Calculated properties

PBEsol gives neutral Cu on the Mg site in Mg2YCu9 (space group No. 12) (relative to the pure elements, supercell of 36 atoms) a formation energy of 0.89 eV.
HSE06 predicts that the neutral As vacancy (site 3 of 3) in Ca2NbNi3As4 (space group No. 115) (relative to the pure elements, supercell of 30 atoms) (remark: doubtful: it includes the strain energy of another functional's geometry) has a formation energy of 4.38 eV.